DFT results

formula & space group & case & method & lowest optical-branch frequency at the BZ center (negative for an imaginary mode) [cm-1] \\
\hline
magnesium antimonide & P-3m1, no. 164 & - & PBEsol+D3(BJ) & 81.07 \\
S & P3121 & +2.4% biaxial strain in the (11-20) plane, other dimensions held & PET-OMat-S+D3(BJ) (machine-learned potential) & 119.5 \\